Mo(110)/w-Al0.67Sc0.33N(0001)/Mo(110) capacitor in short circuit, 8 cation planes thick, ordered alloy with zigzag chains of the rarer cation, bcc Mo strained to fit the film, abrupt single-domain model, with Sc in place of all the outermost cations at its top interface, at the bottom electrode | PBEsol on r2SCAN+rVV10 geometries (remark: the same calculation in r2SCAN+rVV10 missed its lab check; carriers spilled into the film in r2SCAN+rVV10, so barriers and fields reflect a pinned band edge, not the interface; includes any change in the interface's bonding) | change in the interfacial barrier E_C − E_F on ferroelectric switching (P away from minus toward the electrode) -0.57 eV
CoAl/HfO2/CoAl capacitor (polar Pca2_1 (001) film, (110) electrodes, short-circuited), 8 cation layers, mismatch taken up by straining the CsCl-type CoAl, abrupt interfaces, no domain walls, P = 0 taken at cubic fluorite | RPBE on r2SCAN+rVV10 geometries (remark: the same calculation in r2SCAN+rVV10 missed its lab check; the electrode is strained by up to 7.3%; includes any change in the interface's bonding) | change in the interfacial barrier E_C − E_F on ferroelectric switching (P away from minus toward the electrode) -1.21 eV